First-principles data

Compound & Space group & Case & Theory & Result \\
\hline
ZnS & P63mc & +1.6% biaxial strain in the (0001) plane, other dimensions held & PET-MAD-S 1.6+D3(BJ) (machine-learned potential) & energy relative to the unstrained cell 5.576 meV/atom; mean in-plane stress, positive in tension 2.800 GPa \\
KNi$_{4}$Pb$_{2}$ & I4/mcm & - & DFT (PBE) & lattice constant a 8.255 Å; lattice constant c 7.796 Å \\
Bi$_{4}$Sb & I4/mmm & - & PET-OMAD-S (machine-learned potential) & formation energy 0.09 eV per atom \\
LiCaGaP$_{2}$ & I$\bar{4}$m2 & - & RPBE & hole mass (harmonic mean over directions) 0.404 m_e \\